r²SCAN predicts that HfAu4Zn2 in R-3m, no. 166 has a 5d-projected local density of states at the Fermi level per eV per hafnium atom of 1.17, a 5d-projected local density of states at the Fermi level per eV per gold atom of 0.11 and a 3d-projected local density of states at the Fermi level per eV per zinc atom of 0.007.

r²SCAN predicts that SrAl2H8 in C2/m, no. 12 has a minimum aluminum–hydrogen bond distance d_min of 1.61 angstrom and a minimum strontium–hydrogen bond distance d_min of 2.44 angstrom.

r²SCAN gives MgZr3Mn2 in P4/mmm, no. 123 a DOS at the Fermi level of 0.72 per eV per atom.

r²SCAN predicts that Ag2Zn5 in C2/m, no. 12 has an ε2^inter(3 eV) of 9.4 and an ε2^inter(5 eV) of 2.4.

r2SCAN+rVV10 gives C19H15NO2S in P-1, no. 2 a nitrogen 2p occupation number per atom of 3.0, a band center ε_2p − E_VBM of occupied N states of -5.96 eV, a sulfur 3p occupation number per atom of 1.3 and a band center ε_3p − E_VBM of occupied S states of -8.29 eV.

r²SCAN predicts that Mg4PdPt2Au in R-3m, no. 166 has a DOS at the Fermi level of 0.31 per eV per atom.

r²SCAN predicts that Ag6Al5 in P1, no. 1 has a 4d-projected local density of states at the Fermi level per eV per silver atom of 0.060 and a 3p-projected local density of states at the Fermi level per eV per aluminum atom of 0.30.

r2SCAN+rVV10 gives the 119Sn Mössbauer spectrum of Cs3Cr2SnCl9 in C2 a δ(Sn) relative to CaSnO3 or SnO2 of 4.08 mm/s, a QS(Sn) of -0.63 mm/s, a Vzz(Sn) of 6.76 ×10²¹ V/m² and an EFG asymmetry (Sn) of 0.90.